{"compound": "VCr2CoAs3", "space_group": "C2/m", "method": "r²SCAN+rVV10", "E_f [eV/atom]": -0.34}
{"compound": "tetragonal Cd3SnP2S2", "space_group": "P-4", "method": "r²SCAN+rVV10", "E_f [eV/atom]": -0.47}
{"compound": "Ru3Se5F2", "space_group": "P21/c", "method": "r²SCAN+rVV10", "E_f [eV/atom]": -0.83}
{"compound": "monoclinic Sc3Si4Bi3", "space_group": "P2_1/m", "method": "r²SCAN+rVV10", "E_f [eV/atom]": -0.46}
{"compound": "orthorhombic Tl5Si2", "space_group": "Cmmm", "method": "r2SCAN", "E_f [eV/atom]": 0.04}
{"compound": "monoclinic Sr5GeP2", "space_group": "P2_1/c", "method": "HSE06", "E_f [eV/atom]": -0.93}
{"compound": "ScNiAg3Bi3", "space_group": "I4/mmm", "method": "r²SCAN+rVV10", "E_f [eV/atom]": -0.05}
{"compound": "tetragonal Zn2O", "space_group": "P-4m2", "method": "r2SCAN", "E_f [eV/atom]": -1.05}
{"compound": "monoclinic Nb5Fe4Pd", "space_group": "C2/m", "method": "r2SCAN", "E_f [eV/atom]": -0.03}
{"compound": "Sn4GeS10", "space_group": "R-3m", "method": "r²SCAN+rVV10", "E_f [eV/atom]": -0.36}
{"compound": "monoclinic Gd2IrO5", "space_group": "P2_1/c", "method": "r²SCAN+rVV10", "E_f [eV/atom]": -2.69}
{"compound": "trigonal KBiS", "space_group": "P-3m1", "method": "optB86b-vdW", "E_f [eV/atom]": -0.66}
{"compound": "triclinic Zn2Nb2Se5", "space_group": "P1", "method": "r²SCAN+rVV10", "E_f [eV/atom]": -0.86}
{"compound": "cubic MgAgBi", "space_group": "F-43m", "method": "r²SCAN+rVV10", "E_f [eV/atom]": -0.06}
{"compound": "rhombohedral InGaV2O6", "space_group": "R3", "method": "r²SCAN+U", "E_f [eV/atom]": -2.24}
{"compound": "In3O4", "space_group": "R-3m", "method": "r2SCAN", "E_f [eV/atom]": -1.61}
{"compound": "tetragonal Nb2Si2SbTe", "space_group": "P4mm", "method": "r2SCAN", "E_f [eV/atom]": -0.41}
{"compound": "tetragonal Sc3O4", "space_group": "I4/mmm", "method": "r2SCAN", "E_f [eV/atom]": -3.52}
{"compound": "Bi2S5", "space_group": "I4", "method": "r²SCAN+rVV10", "E_f [eV/atom]": -0.24}
{"compound": "orthorhombic Ga2TiS5", "space_group": "Cmcm", "method": "r²SCAN+rVV10", "E_f [eV/atom]": -1.02}
{"compound": "orthorhombic Ba2NiPdO5", "space_group": "Cmmm", "method": "r²SCAN+U", "E_f [eV/atom]": -1.75}
{"compound": "trigonal ordered Be3As0.5P1.5", "space_group": "P-3m1", "method": "r2SCAN", "E_f [eV/atom]": -0.21}
{"compound": "monoclinic Mg2Ti(CN2)N2", "space_group": "Pm", "method": "r²SCAN+rVV10", "E_f [eV/atom]": -1.14}
{"compound": "MgCo3Zn2", "space_group": "P4/mmm", "method": "r2SCAN", "E_f [eV/atom]": 0.02}
{"compound": "FeInZr2AsO5", "space_group": "P21/c", "method": "r2SCAN", "E_f [eV/atom]": -2.52}
{"compound": "TiNb3Se6", "space_group": "P6322", "method": "r²SCAN+rVV10", "E_f [eV/atom]": -1.18}
{"compound": "rhombohedral Li2Nb3O3", "space_group": "R-3m", "method": "r2SCAN", "E_f [eV/atom]": -1.82}
{"compound": "monoclinic Ba(VO)2(AsO4)2", "space_group": "Cc", "method": "r²SCAN+U", "E_f [eV/atom]": -2.20}
{"compound": "ScPdAuGa", "space_group": "F-43m", "method": "revTPSS", "E_f [eV/atom]": -0.75}
{"compound": "monoclinic Pa2Sn4O9", "space_group": "C2/m", "method": "r2SCAN", "E_f [eV/atom]": -2.44}
{"compound": "trigonal NiIrCl5", "space_group": "P-3", "method": "r²SCAN+U+rVV10", "E_f [eV/atom]": -0.84}
{"compound": "Cu2ZnSnO4", "space_group": "Pbcn", "method": "r²SCAN+rVV10", "E_f [eV/atom]": -1.30}